formula; case; method; remark; ΔE_seg from a substitutional site in bulk NiSi2 (negative = attractive) [eV]
sulfur substituted for silicon at the coincidence interface joining the silicon-terminated (111) faces of NiSi2 and 3C-SiC; Si-site substitutional solute 0.8 Å off the interface plane, 1 solute per 1.13 nm², 9:13 surface-cell ratio, 13.9° in-plane rotation, SiC under 2.9% and 2.9% strain; DFT-r2SCAN; "not checked against measurements; an idealized interface, with no sites tried inside the SiC"; -1.33